crystal & system & method & remark & shortest P-Rh distance [Å] & shortest P-P distance [Å] & Bader charge of the P solute [e] & expansion normal to the boundary, relative to the clean one [Å] \\
\hline
P at the Σ11 (113)[1-10] symmetric tilt grain boundary in fcc Rh & interstitial, 8.35 solute atoms per nm² & r2SCAN meta-GGA & the solute changed the boundary's structure & 2.33 & 2.69 & 0.16 & 0.80 \\